DFT results

Calculations on the (1 1 1) YNiB4 surface (I4/mmm) with r²SCAN (remark: on (111), nearest to Ni) yield a r2SCAN activation energy for H2 dissociation from the gas phase of 0.18 eV.
Calculations on the (010) surface of Zn2TeS (Cm) with r²SCAN (remark: on (010), next to S and Zn) yield a r2SCAN activation energy for H2 dissociation from the gas phase of 1.163 eV, a DFT-r2SCAN energy of side-by-side H2 dissociation products of 1.03 eV and an ETS(H2 dissociation, r²SCAN) of 1.16 eV.
Calculations on the (0 1 0) ScMg2Ni surface (Cmcm) with the study of a molecule's splitting in DFT (r2SCAN, on a path from the gas that only a learned potential relaxed) (remark: on (010)) yield a r2SCAN activation energy for H2 dissociation from the gas phase of 0 eV.
Calculations on the (01-12) surface of Er2TeS (R3m) with r²SCAN (remark: on the Er side of (01−12), nearest to Er) yield a r2SCAN activation energy for H2 dissociation from the gas phase of 0.034 eV.
Calculations on the (0 0 1) Ba3O surface (Cmme) with r²SCAN (remark: on (001), next to Ba) yield a r2SCAN activation energy for H2 dissociation from the gas phase of 0.087 eV, a DFT-r2SCAN energy of side-by-side H2 dissociation products of -1.76 eV and an ETS(H2 dissociation, r²SCAN) of 0.09 eV.
Calculations on the (11-20) surface of wurtzite MgSe (P63mc) with r²SCAN (remark: on (11−20), next to Mg and Se) yield a r2SCAN activation energy for H2 dissociation from the gas phase of 1.887 eV, a ΔE‡_diss(H2*, r²SCAN) of 2.01 eV, an ETS(H2 dissociation, r²SCAN) of 1.89 eV and a DFT-r2SCAN energy of side-by-side H2 dissociation products of 1.30 eV.
With r²SCAN, we obtain for the (0 0 1) Sc9O5Te5 surface (P4/n) (remark: on the O side of (001), next to Sc) a r2SCAN activation energy for H2 dissociation from the gas phase of 0.038 eV, a DFT-r2SCAN energy of side-by-side H2 dissociation products of -1.48 eV and an ETS(H2 dissociation, r²SCAN) of 0.04 eV.
With r²SCAN, we obtain for the (1 1 0) chalcopyrite copper gallium ditelluride surface (remark: on (110), next to Ga and Te) a r2SCAN activation energy for H2 dissociation from the gas phase of 1.083 eV, a DFT-r2SCAN energy of side-by-side H2 dissociation products of 0.58 eV and an ETS(H2 dissociation, r²SCAN) of 1.08 eV.
With r²SCAN, we obtain for the (10-11) Sc9Ga3O2 surface (P-3m1) (remark: on the Sc3O side of (10−11), with the saddle 0.13 eV below the gas) a r2SCAN activation energy for H2 dissociation from the gas phase of 0 eV.
With r²SCAN, we obtain for the (1 0 0) Sc4O5 surface (I4/m) (remark: on (100), nearest to Sc) a r2SCAN activation energy for H2 dissociation from the gas phase of 0.064 eV.
With r²SCAN, we obtain for the (001) surface of AgAl3As2Te2 (P-4m2) (remark: on (001), next to Ag and Te) a r2SCAN activation energy for H2 dissociation from the gas phase of 1.736 eV, a DFT-r2SCAN energy of side-by-side H2 dissociation products of 1.58 eV and an ETS(H2 dissociation, r²SCAN) of 1.74 eV.
Calculations on the (0 1 0) Cu2HgGeTe3S surface (Cm) with r²SCAN (remark: on (010), next to Cu) yield a r2SCAN activation energy for H2 dissociation from the gas phase of 0.771 eV and an ETS(H2 dissociation, r²SCAN) of 0.77 eV.
With r²SCAN, we obtain for the (01-12) Zr3N2 surface (R-3c) (remark: on (01−12), with the saddle 0.34 eV below the gas) a r2SCAN activation energy for H2 dissociation from the gas phase of 0 eV.
With r²SCAN, we obtain for the (1 1 0) Fe4Co surface (I4/mmm) (remark: on (110), with the saddle 0.35 eV below the gas) a r2SCAN activation energy for H2 dissociation from the gas phase of 0 eV.
With r²SCAN, we obtain for the (1 1 0) Ti3Ge surface (I-4) (remark: on (110), with the saddle 0.28 eV below the gas) a r2SCAN activation energy for H2 dissociation from the gas phase of 0 eV.
With r²SCAN, we obtain for the (1 0 -1) Zr2CoAs surface (P2_1/m) (remark: on (10−1), with the saddle 0.21 eV below the gas) a r2SCAN activation energy for H2 dissociation from the gas phase of 0 eV.
With r²SCAN, we obtain for the (0 0 1) Ca2Au4Zn3 surface (Cmcm) (remark: on (001), next to Au) a r2SCAN activation energy for H2 dissociation from the gas phase of 0.437 eV, a ΔE‡_diss(H2*, r²SCAN) of 0.52 eV, an ETS(H2 dissociation, r²SCAN) of 0.44 eV and a DFT-r2SCAN energy of side-by-side H2 dissociation products of -0.13 eV.
With r²SCAN, we obtain for the (1 0 2) chalcopyrite magnesium germanium diarsenide surface (remark: on (102), nearest to As and Ge) a r2SCAN activation energy for H2 dissociation from the gas phase of 0.523 eV, a ΔE‡_diss(H2*, r²SCAN) of 0.63 eV and an ETS(H2 dissociation, r²SCAN) of 0.52 eV.
With r²SCAN, we obtain for the (0 0 1) SrMg4Ag surface (Pmma) (remark: on (001), nearest to Sr) a r2SCAN activation energy for H2 dissociation from the gas phase of 0.079 eV and an ETS(H2 dissociation, r²SCAN) of 0.08 eV.
Calculations on the (1 0 0) Cu2CdGeTe2Se2 surface (C2) with r²SCAN (remark: on (100), next to Cu and Se) yield a r2SCAN activation energy for H2 dissociation from the gas phase of 1.655 eV, a DFT-r2SCAN energy of side-by-side H2 dissociation products of 1.55 eV and an ETS(H2 dissociation, r²SCAN) of 1.66 eV.
With r²SCAN, we obtain for the (001) surface of Ni3ZnB2 (C2/m) (remark: on (001), nearest to Ni) a r2SCAN activation energy for H2 dissociation from the gas phase of 0.49 eV and an ETS(H2 dissociation, r²SCAN) of 0.49 eV.
With r²SCAN, we obtain for the (001) surface of Sr4Ga3Si (Pmm2) (remark: on the second side of (001), next to Ga and Sr) a r2SCAN activation energy for H2 dissociation from the gas phase of 0.12 eV, an ETS(H2 dissociation, r²SCAN) of 0.12 eV and a DFT-r2SCAN energy of side-by-side H2 dissociation products of -0.93 eV.
Calculations on the (11-20) ordered ZnTe0.5Se0.5 surface (R3m) with r²SCAN (remark: on (11−20), next to Se and Zn) yield a r2SCAN activation energy for H2 dissociation from the gas phase of 1.113 eV, a DFT-r2SCAN energy of side-by-side H2 dissociation products of 1.00 eV and an ETS(H2 dissociation, r²SCAN) of 1.11 eV.
With r²SCAN, we obtain for the (31-1) surface of Ni5Pt2 (C2/m) (remark: on (31−1), with the saddle 0.20 eV below the gas) a r2SCAN activation energy for H2 dissociation from the gas phase of 0 eV.